At the GGA-PBEsol level, YCu2Ge2(100) [I4/mmm] (8.0 Å thin film) shows an average nearest-neighbor distance of 2.507 angstrom, a separation of the film's two opposite outermost atomic planes of 6.508 angstrom and a smallest interatomic separation of 2.365 angstrom. At the GGA-PBE level, the (11-20) surface of GaAlAsSb [P3m1] (8.4 Å film) shows an EA of 3.86 eV.